* In2Mg2Co (P4/mmm): HSE06 (remark: doubtful: the cell and its end members may not have kept one structure) ΔE_mix vs. Pm-3m CoIn4 and Pm-3m CoMg4 -70.16 meV/atom